Calculated properties

When Sr₈CoMn₂N₈ (C2/m) is calculated with r²SCAN, the V/N is 19 Å^3/atom. We ran r²SCAN on K₃Cd₂PdF₉ (P3̄m1) and found that its V/N is 16 Å^3/atom.